Simulation summary

r²SCAN gives an O vacancy holding one H (charge +1) in a-InGaO (In:Ga = 1:1) (remark: not checked against measurements; a learned potential made the glass; with the core hole its sign may differ; some sites aren't minima in HSE06; some sites include a lasting rearrangement of the glass) a 1σ dispersion of the initial-state O 1s binding energy shift among 24 sites, averaged per site over O within 4 Å of the defect, relative to the same atoms without the defect of 0.09 eV.
PBEsol ΔSCF on r2SCAN geometries predicts that the C_P–Vac_P complex in InP (charge 0, atom: In with 1 C at 2.18 Å and 2 P at 2.55 to 2.56 Å, 2.2 Å from the defect) (remark: such values missed their lab check, which had only other elements; one k-point can split like atoms by about 0.3 eV) has a binding-energy shift of the In 3d photoemission peak from its position in the defect-free material of 0.22 eV.
G0W0@ωB97X-D3(BJ)//ωB97X-D3(BJ) gives gaseous WOF4 (name: tetrafluorooxotungsten) (remark: not checked against measurements) a binding energy of occupied level 7, counted from the highest, with levels of like energy grouped of 17.9 eV, a binding energy of occupied level 8, counted from the highest, with levels of like energy grouped of 18.2 eV, a binding energy of occupied level 9, counted from the highest, with levels of like energy grouped of 18.4 eV, a binding energy of occupied level 10, counted from the highest, with levels of like energy grouped of 18.8 eV, a binding energy of occupied level 11, counted from the highest, with levels of like energy grouped of 30.0 eV and a binding energy of occupied level 12, counted from the highest, with levels of like energy grouped of 37.2 eV.
LAK on r2SCAN geometries predicts that an O atom (bonded to 2 In and 1 Ga; 3.17 Å from the defect) at an O vacancy with one H 2.6 Å away (charge -1; as H on metal; the missing O was bonded to 2 In and 1 Ga; the metals nearest to the vacant site are In at 1.4 Å, In at 1.9 Å, Ga at 2.2 Å, In at 3.4 Å and In at 3.4 Å) in a-InGaO (In:Ga = 2:1) (remark: such values missed their lab check; a learned potential made the glass; metals trap two of the electrons, and in HSE06 such forms are almost never as stable as charge +1) has a ¹⁷O quadrupole coupling C_Q (eQV_zz/h) of 4.18 MHz.